Computed values

PBEsol run on manganese-doped Hf0.5Zr0.5O2 in the polar Pca2_1 phase, Mn on 3.12% of cation sites with compensating V_O on 1.56% of O sites, at zero stress, single quasirandom Zr16Hf15MnO63 supercell without domain walls, tensor axes: 1 long axis, 3 along P (P = 0 in fluorite) (remark: not checked against measurements) finished: piezoelectric coefficient e33 = -1.30 C m⁻², piezoelectric coefficient e31 = -1.41 C m⁻², piezoelectric coefficient e32 = -1.54 C m⁻², piezoelectric coefficient e15 = -0.21 C m⁻², piezoelectric coefficient e24 = 0.70 C m⁻²
HSE06 run on polar orthorhombic (Pca21) HfO2 with Sn on 12.5% of the cation sites, at zero stress, single quasirandom Hf28Sn4O64 supercell without domain walls, tensor axes: 1 long axis, 3 along P (P = 0 in fluorite) (remark: not checked against measurements) finished: piezoelectric coefficient e33 = -2.26 C m⁻², piezoelectric coefficient e31 = -3.74 C m⁻², piezoelectric coefficient e32 = -2.02 C m⁻², piezoelectric coefficient e15 = -0.59 C m⁻², piezoelectric coefficient e24 = 0.33 C m⁻²
r2SCAN+rVV10 run on Sc-doped wurtzite AlN with Sc on 41.7% of cation sites, (0001) film, ε_xx = ε_yy = -1%, single SQS cell (Al28Sc20N48), single ferroelectric domain (remark: not checked against measurements; functionals disagree widely) finished: piezoelectric coefficient e33 = 2.42 C m⁻²
HSE06 run on Ca/Si co-substituted wurtzite Al0.67Sc0.33N with cation-site fractions of 4.17% Ca and 4.17% Si, cell and ions relaxed to zero stress, one Al28Sc16Si2Ca2N48 SQS cell, single ferroelectric domain (remark: not checked against measurements) finished: piezoelectric coefficient e33 = 2.36 C m⁻², piezoelectric coefficient e31 = -0.65 C m⁻², piezoelectric coefficient e15 = -0.28 C m⁻², substrate-clamped piezoelectric coefficient (e31,f) = -2.14 C m⁻²